Computed values

The (110) surface of NaGaO2 in I-42d (7.3 Å film) was studied in HSE06, where its theoretical smallest direct gap equals 4.067 eV.